Simulation summary

K2TlInAu4I8 (P222) | HSEsol (remark: doubtful: it includes the strain energy of another functional's geometry) | alloy formation enthalpy from the I222 parent compounds KTlAu2I4 and KInAu2I4 -0.248 meV per atom